Calculated properties

With r²SCAN, we obtain for Sc2TiGa9 (space group P4/mmm) an unscreened Drude plasma energy of 5.78 eV, a lowest principal unscreened plasma frequency of 5.70 eV, a lowest plasmon excitation energy of 14.80 eV, a negative of the ratio of the real to the imaginary part of the permittivity at 633 nm of 0.00, an opaque-surface solar absorptance α<sub>sol</sub> of 34 % and a luminous transmittance of a 10 nm thick film of 13 %. Calculations on S2 Ta3 (space group No. 139) with r2SCAN+rVV10 yield an unscreened Drude plasma energy of 4.69 eV, a lowest principal unscreened plasma frequency of 1.99 eV, a lowest plasmon excitation energy of 22.78 eV, a negative of the ratio of the real to the imaginary part of the permittivity at 633 nm of 0.30, an opaque-surface solar absorptance α<sub>sol</sub> of 41 % and a luminous transmittance of a 10 nm thick film of 31 %.